We ran r2SCAN on FeIrRhGe [F-43m] (remark: doubtful) and found that its volume is 14 Å³ per atom. When SrSnSe2 [Cm] is calculated with vdW-DF, the volume is 32 Å³ per atom. We ran HSE06 on Ca2EuLa3Zn3In3 [Imm2] and found that its volume is 29 Å³ per atom. We ran r²SCAN+SOC on Ag2Te2S [C2/m] and found that its volume is 27 Å³ per atom.